Computed values

When LiBH4 (I-4) is calculated with HSE06, the calculated electronic band gap is 7.21 eV.
We ran r²SCAN on Ca$_{5}$Pt$_{3}$ (I4/mcm) and found that its spin polarization of the current (negative for minority spin) is 0.0 %, its min. plasma freq. over all directions is 2.52 eV, its largest principal value of the plasma frequency tensor is 2.94 eV, its ρ × λ is 34.3 10⁻¹⁶ Ω m², its ρλ along the best axis is 27.8 10⁻¹⁶ Ω m² and its ρλ along the worst axis is 38.9 10⁻¹⁶ Ω m².